Simulation summary

crystal	symmetry	case	theory	result
lanthanum thorium antimonide La₄ThSb₅	I4/m, tetragonal	(310) slab	DFT (PBEsol)	surface formation energy 0.62 J m⁻²
Sc3AsTe3	P21/m	-	hybrid DFT (HSE06)	magnetization M 0.00 μ_B/atom
CuCdAlTe3	Cm	-	DFT (r2SCAN)	largest principal value of the r2SCAN BTE lattice thermal conductivity tensor at 300 K 6.17 W/mK
scandium titanium nitride Sc₂TiN₃	I4/mmm, tetragonal	-	r2SCAN with the coupling to phonons	Sommerfeld constant γ from r2SCAN 4.55 mJ/(mol K²)
V-Rh compound VRh	Cmmm, orthorhombic	(021) slab	DFT (r2SCAN)	electron work function 4.68 eV
Mg₄TeSe₃	R3m, rhombohedral	-	DFT (r2SCAN)	ρ 3.42 g/cm^3; energy above the convex hull of competing phases 24 meV per atom; atomisation energy per atom 3.43 eV per atom
SiBrCl₂	C2/m, monoclinic	-	perturbation theory (r2SCAN)	high-frequency dielectric constant used as input to AMSET 2.7
zircon-type TaBO₄	-	-	DFT (r2SCAN)	largest principal value of the r2SCAN BTE lattice thermal conductivity tensor at 300 K 51.90 W/mK
magnesium platinum phosphide MgPt₅P	P4/mmm, tetragonal	(001) slab	DFT (r2SCAN)	surface formation energy 1.39 J m⁻²
Zn₅Se₄S	R3m, rhombohedral	(112̄0) slab	DFT (r2SCAN)	surface formation energy 0.42 J m⁻²
gallium aluminum antimonide GaAlSb₂	R3m, rhombohedral	-	Meep, on r2SCAN with the gap of HSE06	flat-lens zone efficiency η under 532 nm illumination 11.7 %
LaZnGeH	P3m1, trigonal	-	r2SCAN+rVV10	κ_ph,a (300 K, r2SCAN BTE) 10.93 W/mK; lattice thermal conductivity along the b axis at 300 K (BTE, r2SCAN) 10.93 W/mK; κ_L along c at 300 K (r2SCAN-BTE) 7.39 W/mK; phonon mean free path at which the normalized cumulative κ_L reaches 0.5 (BTE with r2SCAN, T = 300 K) 48.0 nm; isotopically pure average lattice thermal conductivity at 300 K (r2SCAN, BTE) 10.18 W/mK; four-phonon contribution to the total scattering rate of heat-carrying phonons at 300 K (BTE, r2SCAN) 8.0 %
Cd₄OS₃	P4̄3m, cubic	-	a thermal average over PBEsol's bands (fitted to HSE06's, with spin-orbit coupling)	hole conductivity effective mass (HSE06 bands) 1.229 mₑ
Ruddlesden-Popper Sr₃Cr₂O₇	I4/mmm, tetragonal	-	DFT (r2SCAN)	formation energy from the elements -2.75 eV per atom
scandium zirconium nitride Sc₃Zr₂N₄	C2/m, monoclinic	-	DFT (r2SCAN)	ρ 5.26 g/cm^3; energy above the convex hull of competing phases 58 meV per atom; atomisation energy per atom 6.60 eV per atom; density of states at the Fermi energy 0.29 per eV per atom
Ca-Au-In compound Ca₂Au₃In₅	Cmc2₁, orthorhombic	-	r2SCAN+rVV10	bulk modulus K 73 GPa